Task: estimate the r2SCAN result for Co substituting for Al at the (112)[1-10] symmetric tilt grain boundary in θ-CuAl2 (1.21 solute atoms per nm²) (remark: not checked against measurements; may include another fault beside the boundary; a lower structure may exist; a lower, rearranged form isn't counted).
Answer: ΔE_seg, most stable site, referenced to the like site in bulk CuAl2 (negative for binding) -1.07 eV